{"compound": "FeIr2", "space_group": "C2/m", "method": "DFT-PBEsol", "remark": "not the ground state", "lowest Γ-point phonon frequency excluding acoustic modes (imaginary reported as negative) [cm^-1]": 106.2}
{"compound": "Sr2Pt2GaAl", "space_group": "Ibam", "method": "DFT-PBEsol", "lowest Γ-point phonon frequency excluding acoustic modes (imaginary reported as negative) [cm^-1]": 43.42}
{"compound": "monoclinic BaScAuTe3", "space_group": "No. 11", "method": "DFT-PBEsol", "lowest Γ-point phonon frequency excluding acoustic modes (imaginary reported as negative) [cm^-1]": 22.15}
{"compound": "FeCo2Pt", "space_group": "P4mm", "method": "DFT-PBEsol", "lowest Γ-point phonon frequency excluding acoustic modes (imaginary reported as negative) [cm^-1]": 102.9}